Compound	Space group	Case	measured	Functional	Remark	Result
Ni7Pt	#12	-	-	LDA	-	density of states within about 0.4 eV of the Fermi level 1.579 states/eV per atom; spin polarisation near the Fermi level -53.22 %; largest spin moment on one atom 0.699 μB
BiInLiSb7Te14	#6	-	-	MACE-MPA-0+D3(BJ) (machine-learned potential)	-	shear modulus (Hill average) 17.92 GPa; Young's modulus (Hill average) 46.40 GPa; highest zone-centre vibration of the computed cell 226.9 cm⁻¹; Poisson's ratio (Hill average) 0.294; longitudinal speed of sound in a polycrystal 3.044 km/s; transverse speed of sound in a polycrystal 1.643 km/s
ClMg2P (11-20)	#187	6.7 Å film	-	HSE06@PBE	-	electron affinity 3.0 eV
HfSe2	-	sheet, under -0.8% of biaxial strain in its plane	-	PBEsol	-	lattice constant a 3.678 Å; height between the outermost atoms 3.178 Å
TiTa2Si6	C222	(001) surface, 6.6 Å film	-	PET-MAD-S 1.6 (machine-learned potential)	-	surface energy 2.3 J/m²
MoSi6W2	-	(100)-oriented film, about 12 Å thick ({112} on the underlying tetragonal axes)	-	SCAN	-	work function 4.8 eV
BiSb3Se3Te3	Cm	S substituting for Te (site 3 of 3), 1 in 9	-	r2SCAN+D3(BJ)	-	substitution energy -0.1 eV
KLaO6Ti2 (100)	#121	8.2 Å film	-	HSE03	-	ionization energy 7.0 eV
MgSr7	#187	-	-	PET-OMat-S (machine-learned potential)	-	formation energy 0.0 eV per atom
WMoN2	P3m1	-	-	PBE	-	density of states within about 0.2 eV of the Fermi level 0.607 states/eV per atom
CoCuSi4	#166	arsenic substituting for silicon (AsSi) (10-fold site), under +4.5% of biaxial strain in the (0001) plane ({111} on the underlying cubic axes), 1 in 16	-	PBEsol	-	density of states within about 0.4 eV of the Fermi level 0.340 states/eV per atom
GeO4Ti (100)	#65	16.2 Å film	-	PBEsol	doubtful: it includes the strain energy of another functional's geometry	surface energy 0.7 J/m²
SSeW	#164	arsenic substituting for sulfur (AsS), 1 in 8	-	MS2	doubtful: it includes the strain energy of another functional's geometry	substitution energy 2.0 eV
chalcopyrite CuAlSe2	I-42d	-	a = 5.617, c = 10.92 Å (chalcopyrite, 298 K), density 4.7 g/cm³ (chalcopyrite)	PBE	-	lattice constant a 5.647 Å; lattice constant c 11.16 Å; density 4.639 g/cm³; mean distance to the nearest neighbour 2.433 Å; shortest distance between two atoms 2.430 Å
ordered In0.5Ga0.5S0.5Se0.5	#8	-	-	PBE+D3(BJ)	-	electron effective mass 0.13 electron masses
ordered AlSb0.5As0.25P0.25	#111	magnesium substituting for aluminum (MgAl), 1 in 16	-	MS2	doubtful: it includes the strain energy of another functional's geometry	substitution energy 0.5 eV
B3 aluminium antimonide (110)	-	6.6 Å film	-	PBE	-	surface energy 0.6 J/m²
RuNiGeSi	P21	-	-	SevenNet-0 (machine-learned potential)	without LO-TO splitting	highest zone-center phonon 325 cm⁻¹
HfZr2SnO8	I-4	-	-	PW91	-	hole mass (harmonic mean over directions) 1.545 m_e
cadmium diiodide	-	thallium substituting for cadmium (TlCd) in a sheet, 1 in 12	-	rSCAN	doubtful: it includes the strain energy of another functional's geometry	substitution energy 1.1 eV
In4AlP3As2	P1	-	-	PBE	-	lattice constant a 4.202 Å; lattice constant b 7.297 Å; lattice constant c 9.403 Å; density 4.596 g/cm³; mean distance to the nearest neighbour 2.530 Å; mean distance from Al to its 4 nearest neighbours 2.465 Å
Ru3Ga4	C2/m	(001) surface, 14.3 Å film	-	PBEsol	-	surface energy 1.6 J/m²
C5Ta2Zr3 (100)	#166	5.6 Å film	-	PBE	-	work function 4.7 eV
ordered Al0.5In0.5Sb0.875As0.125	#42	-	-	PBEsol0	doubtful: it includes the strain energy of another functional's geometry	energy of mixing from In8Sb7As and Al8Sb7As in the Fmm2 structure 6.235 meV/atom
Na9Sb2P	Immm	-	-	PBEsol	-	formation energy -0.4 eV per atom
Al5NiW2	#123	neutral tungsten vacancy (VW) (next to 12 Al), 32-atom cell, from the pure elements	-	PET-OMat-S (machine-learned potential)	-	formation energy 0.3 eV
ordered InSe0.75S0.25	#8	-	-	MACE-MPA-0+D3(BJ) (machine-learned potential)	-	formation energy -0.5 eV per atom
Pt2AuAg	C2/m	(010) surface, 7.0 Å film	-	WC	-	density of states within about 0.2 eV of the Fermi level 0.741 states/eV per atom
FeB-type hafnium monosilicide (001)	#62	10.3 Å film	-	PET-OMat-S (machine-learned potential)	-	surface energy 2.2 J/m²
CoNiPt2	#47	-	-	EAM (force field)	without LO-TO splitting	highest zone-center phonon 245 cm⁻¹
O6Sr2TaTi	#123	barium substituting for strontium (BaSr), 1 in 8	-	PBEsol	-	density of states within about 0.4 eV of the Fermi level 0.200 states/eV per atom
IrMn3 (0001)	#194	6.0 Å film	-	LDA	doubtful: it includes the strain energy of another functional's geometry	surface energy 3.7 J/m²